Calculated properties

## (100)-oriented β-ZrF₄ surface, ligand transfer F* + CH3COOH → CH3COO* + HF, which hands CH3COO to a top Zr atom (originally bonded to 6 F), surface unit cell of 1.54 nm²
r2SCAN+rVV10 results
remark: the product has a lower form
new oxygen–zirconium bond length in the product: 2.05 Å

## a-InGaZnO (In:Ga:Zn = 10:1:1), In atom (bonded to 5 O; 3.22 Å from the defect) at an O vacancy (charge 0; the missing O was bonded to 2 In and 1 Ga; nearest metals Ga at 1.5 Å, In at 1.6 Å, In at 2.3 Å, In at 3.2 Å and In at 3.5 Å)
r2SCAN results
remark: such values missed their lab check, which had only other elements; a learned potential made the glass
indium-115 quadrupolar coupling C_Q: -284 MHz
quadrupolar asymmetry parameter η_Q: 0.24

## unstrained Si₀.₂₅Ge₀.₇₅(001) with an overlayer of SiO₂, Ge dangling bond (backed by two Ge and one Si) (charge -1; 0.3 Å into the Si0.25Ge0.75 from the interface; nearest its centre are Ge at 0.0 Å, Si at 2.4 Å and Ge at 2.5 Å) in a stack
PBEsol on HSE06 geometries results
remark: atoms' shifts narrowly missed their lab check; one small model of the interface; the alloy is an ordered stand-in
change in initial-state Si 2p binding energy caused by the defect at one atom 4.1 Å from its centre: -0.34 eV
change in initial-state O 1s binding energy caused by the defect at one atom 4.1 Å from its centre: -0.25 eV
change in initial-state Si 2p binding energy caused by the defect at one atom 4.2 Å from its centre: -0.25 eV

## bare (1̄11) surface of monoclinic HfO₂, surface Hf atom (bonded to 6 O, and to F of the adsorbate; 1.4 Å below the adsorbate-free surface's top heavy atom; one of 2 alike) beside intact adsorbed SiF4, θ = 0.76 nm⁻²
HSE06 ΔSCF on r2SCAN+rVV10 geometries results
remark: its lab check passed, but had no case like this; its calibration, in a metal, may not carry over; at best metastable, as a reacted form is lower; less sure for a transition metal in a compound
E_B(Hf 4f7/2) (adsorbate-free surface E_vac = 0, calibrated to one experimental line): 21.80 eV

## GaN (gallium nitride), substitutional F impurity at the N site adjacent to a substitutional Mn impurity at the Ga site, charge +1, spin 5/2, about Cs symmetry, nucleus: Ga with 4 N at 1.92 to 1.96 Å, 3.08 Å from the atom with the most spin, mean of 2 alike
PBEsol on HSE06 geometries results
net unpaired spin inside the atomic Voronoi polyhedron: 0.013 electrons

## C(ads) on the Al-terminated (110) face of Al₃Ti, lowest-energy site at a coverage of 1.4 C/nm²
r2SCAN+rVV10 on rescaled rev-vdW-DF2 geometries results
remark: the same calculation in rev-vdW-DF2 missed its lab check on pure metals
reaction energy ΔE for CH₄(g) + * → C* + 2 H₂(g) (negative if exothermic): 2.39 eV

## thermal ALD of CoSi2 on Co/Si-terminated CoSi2(110) from Co(CO)3(NO), then SiH4, then H2, doses: 10 Pa for 2 s then 100 Pa for 10 s then 100 Pa for 10 s, with 5 s purges
a mean-field microkinetic model on optB88-vdW//rev-vdW-DF2 (worse than guessing on published processes) results
remark: this model missed its lab check; the model has no sink for the precursor's carbon, so any that stays limits growth; saturation is unsure, as dense layers rebuild the surface; no growth of CoSi2, with solid Si3N4 favoured; that may be false, as this functional puts deposition too far uphill; not yet steady
net number of Co atoms deposited per unit area per cycle at 400 °C: 0.028 atoms/nm²
net number of Si atoms deposited per unit area per cycle at 400 °C: 0.057 atoms/nm²

## beta-gallium oxide, substitutional In impurity at the Ga site adjacent to a substitutional Zn impurity at the Ga site, charge -1, on the Ga site with 6 O at 1.94 to 2.07 Å, atom: O with 2 Ga at 1.84 to 2.01 Å, 1 In at 2.12 Å and 1 Zn at 2.21 Å, 2.1 Å from the defect
r2SCAN results
QTAIM atomic charge of O in the ground state: -1.30 e
change in O Bader charge relative to the perfect crystal: 0.01 e

## gaseous HfCl3(OCH2CF3), name: trichloro(2,2,2-trifluoroethoxo)hafnium
binary-encounter-Bethe (BEB) theory on G0W0 levels//ωB97X-D3(BJ) results
remark: not checked against measurements
electron-impact total ionization cross section (TICS) at 12 eV: 0.0181 Å²
electron-impact total ionization cross section (TICS) at 15 eV: 2.01 Å²
electron-impact total ionization cross section (TICS) at 20 eV: 6.54 Å²
electron-impact total ionization cross section (TICS) at 30 eV: 13.6 Å²
electron-impact total ionization cross section (TICS) at 50 eV: 20.0 Å²
electron-impact total ionization cross section (TICS) at 70 eV: 21.9 Å²

## low quartz (silica), substitutional Zr impurity at the Si site adjacent to an O self-interstitial, overall spin moment 2 μB when the defect charge is +2, 1 μB when it is +1
HSE06 results
remark: it has rearranged away from the named sites; from an extrapolated curve; such values missed their lab check
relaxation energy in charge state +2, from the equilibrium geometry of charge state +1: 2.32 eV

## the reaction NiCl2* → NiCl* + Cl* on Ni-terminated δ-Ni2Si(100) (axes b < a < c) precovered with 11.5 H per nm², 1.05 nm² cell
r2SCAN+rVV10//rev-vdW-DF2 results
remark: this method puts whole depositions too far uphill; the layer rearranges into a higher form than its reference, and a lower one may exist
reaction energy with each species adsorbed separately: -0.63 eV

## N diffusion along the Σ5 (310)[001] symmetric tilt grain boundary in fcc Rh
r2SCAN results
remark: this method missed its lab check
energy of the segregated solute minus that at its most stable site in bulk Rh: -1.34 eV